Simulation summary

At the r2SCAN level, Ca substituting for Al at a mixed (a+c) threading dislocation in AlN (P6_3mc, No. 186) (b = 1/3⟨11-23⟩, line direction [0001], slip plane (1-100), lowest-energy core found, one defect every 10.0 Å along the line) shows a distance from Ca to its nearest atom (in the bulk, charge -1) of 2.20 Å and a Löwdin charge of Ca (in the bulk, charge -1) of 1.84 e.